At the r2SCAN level, AgYBaS₂Te (#63) shows a frequency of the highest optical mode at Γ in the computed cell of 263.3 cm⁻¹. At the vdW-DF3-opt2 level, PdTa₂ (#129) shows a ΔEf of -0.26 eV per atom. According to PBEsol, Au₃Pt (#123) has a DOS within ~0.2 eV of EF of 0.403 states/eV per atom, a mean Fermi velocity ⟨vF⟩ of 8.125 10⁵ m/s, a direction-averaged Drude plasma frequency of 6.981 eV, an in-plane Drude plasma frequency of 7.002 eV, a ħω_p,c of 6.937 eV and a product of resistivity and electron mean free path, averaged over directions of 8.995 10⁻¹⁶ Ω m². According to PBEsol, Be₄MgS₂Se₃ (#44) (remark: without LO-TO splitting) has a highest optical phonon frequency at Γ of 602 cm⁻¹. According to vdW-DF3-opt2, Y2ScAlN4 (Pmmm) (remark: without LO-TO splitting) has a highest optical phonon frequency at Γ of 659 cm⁻¹. At the HSE06 level, Zn₂ScSb (#139) shows a computed E_gap of 0.00 eV. According to HSE06, Pt₉NiMn₂ (#164) has a DOS within ~0.4 eV of EF of 0.585 states/eV per atom, a spin polarization around the Fermi energy of -6.31 % and a max. atomic spin moment ms of 4.353 μ_B. According to HISS, rock-salt YN (Fm-3m) (+1% biaxial strain in the (001) plane) has a lowest zone-center optical phonon frequency (negative if imaginary) of 211.0 cm⁻¹. At the r2SCAN+SOC level, Sn3Pb2Si3 (Amm2) shows a volume per atom of 30.3 Å³/atom. At the r2SCAN level, Ga₃SbN₃As (#156) shows a ΔEf of -0.12 eV per atom. According to AM05, CdCa₄SrTe₆ (#12) (remark: doubtful) has an average electron effective mass of 0.27 m0. According to SevenNet-0+D3(BJ) (machine-learned potential), GeInSbSe (#156) has a lowest zone-center optical phonon frequency (negative if imaginary) of 23.35 cm⁻¹. At the r2SCAN level, InAgC₄N₄ (#215) (3 GPa) shows a volume per atom of 24.2 Å³/atom. At the SCAN level, BiAgPb (#186) (remark: doubtful: it includes the strain energy of another functional's geometry) shows a ΔEf of 0.07 eV per atom. At the r2SCAN level, Sc₂SrBaS₆ (#8) shows a computed E_gap of 2.25 eV. According to PBEsol+SOC, CoRu7 (Fm-3m) has a DOS within ~0.2 eV of EF of 0.993 states/eV per atom. According to v2-sregTM, In₄N₃Sb (#6) has a DOS within ~0.2 eV of EF of 0.146 states/eV per atom. At the LDA level, Al₃Ni₄Nb₂Ge₃ (#139) shows a computed E_gap of 0.00 eV. According to HSE06+D3(BJ), C₆Br₄O₆Ru₂ (#12) (2 GPa) has a volume per atom of 17.3 Å³/atom. At the PET-OMat-S (machine-learned potential) level, Zr3Pt6Fe2Co (C2/m) (remark: without LO-TO splitting) shows a highest optical phonon frequency at Γ of 218 cm⁻¹. At the PET-OMAD-S (machine-learned potential) level, TlBa₂SbO₆ (#87) shows a volume per atom of 14.9 Å³/atom. At the AM05 level, InSn₂Au₃ (#187) (remark: doubtful: it relaxed to a cell whose proportions differ from the given one's by over 8%) shows a DOS within ~0.2 eV of EF of 0.339 states/eV per atom. According to SevenNet-0 (machine-learned potential), BiNi₆V (#123) (remark: without LO-TO splitting) has a highest optical phonon frequency at Γ of 259 cm⁻¹. According to MS1, Mg3BN3 (P4/mmm) has a computed E_gap of 0.62 eV.